Computed values

The ligand transfer F* + SiCl2(CH3)2 → Cl* + SiFCl(CH3)2, which hands Cl to a top Al atom (originally bonded to 3 O and 3 F) on fluorinated α-Al2O3(0001), with 15.3 F per nm² (1.37 nm² cell) was studied in HSE06-D3(BJ)//r²SCAN+rVV10 (remark: not checked against measurements; a surface atom is also pulled from its site; the product has a lower form), where its reaction energy (from the separated reactants to the separated products) equals 2.75 eV and its desorption energy of the gaseous product equals 1.31 eV. Within rev-vdW-DF2, *CH2CHCHCH2O + *O → *CH2CHCCH2O + *OH on Ru(10-15) (remark: not checked against measurements) is found to have a reaction energy (each species adsorbed separately) of 0.36 eV. Within r²SCAN+rVV10, the etch step (*NH)2(*O)SiF + HCl(g) → (*NH)(*O)SiClF + *NH2 (HCl breaking the Si-N back bond) on amorphous Si2N2O with 1.7 NH2, 3.4 OH and 3.4 NH per nm² (at the Si that starts bonded to F at 1.59, O at 1.64, N at 1.69 and N at 1.71 Å, whose 1.71 Å bond breaks, 1.18 nm² cell) (remark: its edge-sharing tetrahedra may be unusually reactive; one patch of a glass that a learned potential made; one site of one small amorphous model; the surface is metastable, as it has a lower form) is found to have a length of the new Si-Cl bond in the product of 2.05 Å and a length of the new N-H bond in the product of 1.01 Å. Within r²SCAN+rVV10, the band of the symmetric W-O stretch of O bonded to three W (8 modes per cell) on W(110), with half a layer of O in threefold hollows (2×1) (1.1 nm² cell) is found to have a mean length of the stretching bonds of 2.055 Å and a Cartesian force constant between the bond's two atoms (along the bond) of 8.2 eV/Å². An O atom (neighbours In at 2.09 Å (which has 5 O), In at 2.18 Å (5 O), In at 2.27 Å (5 O), In at 2.41 Å (5 O); 2.61 Å from the defect) at an O vacancy (charge 0; the missing O was bonded to 2 In and 1 Ga; nearest metals In at 1.6 Å, In at 1.8 Å, Ga at 2.8 Å, In at 3.2 Å and In at 3.9 Å) in non-crystalline In–Ga–Zn oxide with [In]:[Ga]:[Zn] = 4:1:1 (spectrum broadened by 1 eV, photon energies calibrated using the experimental ZnO peak) was studied in r²SCAN with a full core hole (remark: not checked against measurements; a learned potential made the glass; includes a lasting rearrangement of the glass), where its peak cross-section of the O K-edge absorption (1st of 4 peaks) equals 1.10 Mb, its peak cross-section of the O K-edge absorption (2nd of 4 peaks) equals 0.87 Mb, its peak cross-section of the O K-edge absorption (3rd of 4 peaks) equals 0.36 Mb and its peak cross-section of the O K-edge absorption (4th of 4 peaks) equals 0.45 Mb. A C atom (in a molecule with no bond to the surface; bonded to 3 H and N; one of 2 alike) of intact adsorbed SiMe3(NMe2) on (101) face of alpha-cristobalite SiO2 carrying 4.9 hydroxyls per square nanometre as single silanols (0.61 nm⁻² coverage) was studied in PBEsol ΔSCF on r²SCAN+rVV10 geometries (remark: its lab check passed, but had no case like this), where its core-level C 1s binding energy (from the vacuum level of the adsorbate-free surface, calibrated to one measured line) equals 291.14 eV. SiF4 adsorbed on bare AlN(10-10) (coverage 1.08 per nm², intact) was studied in rev-vdW-DF2//r²SCAN+rVV10 (remark: not checked against measurements; at best metastable, as a reacted form is lower in r2SCAN+rVV10), where its adsorption energy (negative if bound) equals -0.54 eV. LaRuSi3 (space group I4mm) (r2SCAN structure) was studied in r²SCAN + Boltzmann transport with a constant relaxation time (remark: this method missed its lab check on Hall coefficients for a constant mean free path), where its ordinary weak-field Hall coefficient at 295 K (negative if electron-like) (field along a) equals 1.06 ×10⁻¹⁰ m³/C, its ordinary weak-field Hall coefficient at 295 K (negative if electron-like) (field along c) equals 1.73 ×10⁻¹⁰ m³/C and its ordinary weak-field Hall coefficient at 295 K (negative if electron-like) (averaged over directions) equals 1.29 ×10⁻¹⁰ m³/C. Within HSE06 on r²SCAN geometries, an O atom (bonded to 3 In and 1 Ga; 3.82 Å from the defect) at interstitial H (charge +1; as a hydroxyl; nearest metals In at 2.6 Å, Ga at 2.8 Å, In at 2.8 Å, Ga at 3.0 Å and Ga at 3.0 Å) in amorphous indium-gallium oxide (1:1 In:Ga) (remark: such values missed their lab check; a learned potential made the glass; the sign means little, as η is near 1) is found to have a quadrupole coupling C_Q of ¹⁷O of 2.53 MHz. Within HSE06 on r²SCAN geometries, Fe on In's site at the antiphase boundary on (110) in InAs (space group F-43m) (after sliding sideways from the ideal structure, charge 0) (remark: not checked against measurements; an electronic state is unsure; the reference site may not be converged) is found to have a segregation energy (on the site nearest the fault plane, negative if bound) of 0.007 eV and a segregation energy (on the lowest site near the fault, negative if bound) of -0.016 eV. Within DFT-r2SCAN, an interstitial N atom (N_i) in niobium (space group #229) (NH3/H2 atmosphere at 1 bar per gas, in the absence of compound formation) (remark: this method missed its lab check on heats of solution; beyond the dilute limit, so only a formal value) is found to have a log10 of the solubility in N atoms per host atom (100 °C) of 31.3, a log10 of the solubility in N atoms per host atom (400 °C) of 18.1 and a log10 of the solubility in N atoms per host atom (800 °C) of 12.2. a-InGaZnO (In:Ga:Zn = 10:1:1) with one O atom replaced by N (O site, original bond lengths 1.86 Å (Ga) and 2.18, 2.24, 2.28 Å (In)) was studied in DFT-HSE06 (remark: a learned potential made the glass; not checked against measurements, and a related check on crystals missed; a single hole may be bound too weakly; one site in one model), where its effective correlation energy U equals -0.69 eV.